As2 Se1 Te2 (No. 166) / PBE+D3(BJ) / bulk modulus B 44 GPa
NiFeO3 (R32) / PET-OMat-S (machine-learned potential) / bulk modulus B 167 GPa
cubic perovskite cesium cadmium fluoride (No. 221) / PBE+U / bulk modulus B 54 GPa; vs expt.: bulk modulus = 63.31 GPa (perovskite (cubic), 298 K, adiabatic, ultrasonic pulse)
SnSiO4 (F-43m), on the lattice of TiSiO4 / SevenNet-l3i5 (machine-learned potential) / bulk modulus B 147 GPa
B1 aluminum arsenide / DFT-PBE / bulk modulus B 83 GPa; vs expt.: AlAs (F-43m): bulk modulus = 75.3 GPa
C6 Si5 Sn1 (No. 156) / GFN1-xTB (tight binding) / bulk modulus B 200 GPa
Al1 Cu2 O4 Sc1 (No. 10) / DFT-PBEsol / bulk modulus B 162 GPa
GaInNAs (P3m1) / PET-MAD-S 1.6 (machine-learned potential) / bulk modulus B 90 GPa
sphalerite zinc(II) selenide / PBE+D3(BJ) / bulk modulus B 63 GPa; vs expt.: bulk modulus = 59.5 GPa (cubic, single crystal, 298 K, from single-crystal elastic constants at constant E)
Ga1 In1 N2 (No. 156), lattice parameters set to InAlN2 values / PET-OMat-S (machine-learned potential) / bulk modulus B 169 GPa
Al8 As1 P7 (No. 160) / PET-OMAD-S (machine-learned potential) / bulk modulus B 81 GPa
HgSiNBi (P3m1) / MACE-MPA-0 (machine-learned potential) / bulk modulus B 50 GPa
Mo1 N2 Ti1 (No. 123) / DFT-PBEsol / bulk modulus B 332 GPa
Cd1 Mn5 Te1 (No. 123) / MACE-MPA-0 (machine-learned potential) / bulk modulus B 64 GPa
N6 Sc5 Y1 (No. 12) / DFT-PBEsol / bulk modulus B 202 GPa
Bi1 Br6 Cs2 Li1 (No. 123) / SevenNet-0 (machine-learned potential) / bulk modulus B 18 GPa
LaGaSc2O6 (R3), on the lattice of LaGaAl2O6 / DFT-PBE / bulk modulus B 264 GPa
Ag1 Ta3 W4 (No. 6) / EAM (force field) / bulk modulus B 229 GPa
rock-salt gallium(III) arsenide / DFT (LDA) / bulk modulus B 87 GPa; vs expt.: GaAs (cubic, F-43m): bulk modulus = 75 GPa
Bi1 Fe2 In1 O6 (No. 146) / CHGNet 0.3.0 (machine-learned potential) / bulk modulus B 96 GPa
ZrNbW2N4 (Pmm2) / PET-OMat-S (machine-learned potential) / bulk modulus B 331 GPa
Cd1 Na1 P1 (No. 186) / PET-OMAD-S+D3(BJ) (machine-learned potential) / bulk modulus B 33 GPa
Al1 Ga1 Sb2 (No. 8) / PET-OMat-S+D3(BJ) (machine-learned potential) / bulk modulus B 50 GPa
Al5 Ga1 N3 P3 (No. 156) / DFT-r2SCAN / bulk modulus B 122 GPa